Computed values

Within HSE06, CsInCl2 (No. 12) is found to have a theoretical minimum vertical gap between the valence and conduction bands of 3.43 eV and a theoretical band gap with SOC of 3.39 eV.
CsPb2PuO6 (No. 146) was studied in r2SCAN+U, where its theoretical minimum vertical gap between the valence and conduction bands equals 1.67 eV and its theoretical band gap with SOC equals 1.25 eV.
LiCuMn2O6 (No. 8) was studied in HSE06, where its theoretical minimum vertical gap between the valence and conduction bands equals 2.09 eV.
Within HSE06, ThPu2I6 (R3m) is found to have a theoretical minimum vertical gap between the valence and conduction bands of 0.29 eV.